{"compound": "non-crystalline In–Ga–Zn oxide with [In]:[Ga]:[Zn] = 3:1:2", "system": "In atom (neighbours O at 2.08, 2.10, 2.13, 2.16, 2.21 and 2.47 Å; nearest metal In at 3.12 Å; 5.01 Å from the defect) at an O vacancy (charge +1; the missing O was bonded to 2 In, 1 Ga and 1 Zn; nearest metals In at 1.7 Å, In at 1.9 Å, Ga at 2.2 Å, Zn at 3.0 Å and Ga at 3.4 Å)", "method": "HSE06 on r2SCAN geometries", "remark": "a learned potential made the glass; it may ionize in a larger cell; this form is never the stable one in HSE06", "Ns↑ − Ns↓ in the atom's PAW sphere [electrons]": 0.002, "l = 1 projected spin population in the atom's PAW augmentation sphere [electrons]": 0.001, "d-orbital spin population in the atom's PAW sphere [electrons]": 0.001}
{"compound": "wurtzite AlN with Ca on 16.7% of the cation sites and Zr on 16.7% of the cation sites", "system": "(0001) film at -2% biaxial strain, one quasi-random Al32Ca8Zr8N48 cell, single domain", "method": "PBEsol", "remark": "the same calculation in r2SCAN+rVV10 missed its lab check", "clamped-film piezoelectric coefficient d33,f along the film normal [pm/V]": 5.91}
{"compound": "gas-phase dissociative ionization e⁻ + Si(OH)2(OEt)2 → Si(OH)2(OEt) + OEt⁺ (rearranged) + 2 e⁻", "method": "B2GP-PLYP-D3(BJ)//ωB97X-D3(BJ)", "remark": "not checked against measurements", "thermochemical threshold at 0 K [eV]": 11.57}
{"compound": "Cd", "space_group": "P6₃/mmc", "system": "(0001) ESF", "method": "r2SCAN", "remark": "rough", "normal displacement across the fault (positive for expansion) [Å]": 0.15}
{"compound": "regular Si-N bond near the interface of nitrided SiO2 on Si(001)", "system": "1.5 Å into the amorphous SiO2 from interface 1, total charge 0, reaction: Si-N + HF → Si-F + H-N", "method": "HSE06", "remark": "one path at one site in one model; may include a change elsewhere in the stack; more than one step, with one saddle converged; not checked against measurements", "forward barrier height [eV]": 0.68, "reverse activation energy [eV]": 1.34}
{"compound": "Cu(100) with Ti in a quarter of its top layer", "method": "PBEsol", "remark": "the added element's arrangement is assumed", "d-band center of surface-layer Cu relative to the Fermi level [eV]": -2.67, "d-band center of surface-layer Ti relative to the Fermi level [eV]": 0.42}
{"compound": "Si", "system": "C–N complex (C_Si–Nᵢ), charge 0, spin 1/2, about C1 symmetry, nucleus: Si with 4 Si at 2.32 to 2.41 Å, 2.37 Å from the atom with the most spin", "method": "r2SCAN on HSE06 geometries", "atomic spin population (Voronoi partitioning) [electrons]": 0.038}
{"compound": "H at the Σ11 (113)[1-10] symmetric tilt grain boundary in bcc Mo", "system": "1.01 solute atoms per nm²", "method": "r2SCAN", "remark": "this method missed its lab check", "E_seg at the most stable site (reference: most stable site in bulk Mo, negative = bound) [eV]": -0.93}
{"compound": "amorphous InGaZnO4", "system": "Zn atom (neighbours O at 1.91, 1.93 and 1.95 Å; nearest metal In at 2.92 Å; 2.03 Å from the defect) at an O vacancy (charge +1; the missing O was bonded to 1 In and 3 Zn; nearest metals Zn at 2.0 Å, In at 2.1 Å, Zn at 2.2 Å, Zn at 2.5 Å and Zn at 3.4 Å)", "method": "HSE06 on r2SCAN geometries", "remark": "not checked against measurements; a learned potential made the glass; it may ionize in a larger cell; the isotropic part lacks core polarization; this form is never the stable one in HSE06", "⁶⁷Zn isotropic hf coupling [MHz]": 48.0, "⁶⁷Zn HFC tensor principal value of least magnitude [MHz]": 44.9, "intermediate-magnitude principal value of the ⁶⁷Zn hyperfine tensor [MHz]": 46.5, "principal ⁶⁷Zn hyperfine coupling constant of largest magnitude [MHz]": 52.6}
{"compound": "an SnS-type monolayer of SnSe", "system": "at +4% biaxial strain, in a form with no polar shift, on the polar form's lattice", "method": "HSE06 on r2SCAN+rVV10 geometries", "remark": "not checked against measurements", "total-energy difference E − E(polar) [meV per 4-atom cell]": 180.12}
{"compound": "In-doped layered hexagonal AlN (8.33% of cation sites, layers held flat)", "system": "clamped to the wurtzite phase's (0001) plane at 0% biaxial strain, one quasi-random Al44In4N48 cell", "method": "PBEsol", "remark": "not checked against measurements", "energy referenced to the wurtzite film [meV per formula unit]": 436.6}
{"compound": "clean GaN(101̄0) with adsorbed Cl₂", "system": "coverage 1.01 per nm², intact", "method": "r2SCAN+rVV10", "remark": "at best metastable, as a reacted form is lower in r2SCAN+rVV10", "adsorbate net charge from Bader analysis [e]": -0.33, "vacuum-level change caused by the adsorbate [eV]": 0.84}